First-principles data

[r2SCAN meta-GGA] MgHfBi [I4/mmm]: lattice constant a = 4.394 Å, lattice constant c = 15.02 Å
[DFT (PBEsol)] tin (Sn), (110) film, about 8 Å thick: lattice constant a = 5.993 Å, lattice constant b = 8.476 Å, mean distance to the nearest neighbour = 3.026 Å, height between the outermost atoms = 7.471 Å
[r2SCAN meta-GGA] La2Zn2Al3 [Cmcm, No. 63], Y-for-La substitution (12-fold site), 12.5% Y: lattice constant a = 4.548 Å, lattice constant b = 19.40 Å, lattice constant c = 7.170 Å, mean distance from the doped site to its 12 nearest neighbours = 3.209 Å, change in volume per atom = -1.536 %
[r2SCAN meta-GGA] PdAgZn2 [Fm-3m, No. 225], Pt-for-Pd substitution, 1 in 8: lattice constant a = 6.169 Å, mean distance from the doped site to its 8 nearest neighbours = 2.664 Å, change in volume per atom = 0.079 %